[GGA-PBEsol] InAlGa4N6 [Cm]: reciprocal of the direction-averaged inverse hole effective mass = 0.480 m_0, Hill-averaged shear modulus G_H = 94.44 GPa, VRH Young's modulus = 240.9 GPa, largest normal-mode wavenumber at the simulation cell's Brillouin-zone center = 718.7 cm^-1, ΔE_mix vs. Cm InGa5N6 and Cm InAl5N6 = 7.134 meV atom⁻¹
[PW91] ordered Sn0.25Si0.5Ge0.25 [P3m1]: DOS within ~0.4 eV of E_F = 0.066 states/eV per atom
[GGA-PBE] PtCoFe2 [Immm], (010) slab, 6.4 Å thick layer: specific surface energy = 1.91 J/m2
[r²SCAN] CuAu-ordered Al0.5Ga0.5As (remark: doubtful: it includes the strain energy of another functional's geometry): ΔE_mix vs. F-43m AlAs and F-43m GaAs = 3.460 meV atom⁻¹
[optB86b-vdW] CaSb2 [P2_1/m], Ge substituting for Sb (6-fold site), 1/16 substitution: DOS within ~0.4 eV of E_F = 0.311 states/eV per atom
[GGA-PBEsol] Ni2CaP2 [I4/mmm], (100) slab, 3.9 Å thick layer: avg. NN distance r_NN = 2.287 angstrom, film thickness measured between the outermost atomic centers = 2.083 angstrom, shortest interatomic distance d_min = 2.176 angstrom
[HSE06@PBE] zincblende CdS, (110) slab, 14.4 Å thick layer: IP = 6.63 eV [measured: CdS (phase not stated): ionisation energy = 6.7 eV (single crystal, (110) face, 1x1 surface)]
[DFT-LDA] SnSi5C6 [P3m1], neutral H interstitial, 48-atom supercell, referenced to the pure elements: energy of formation = 1.64 eV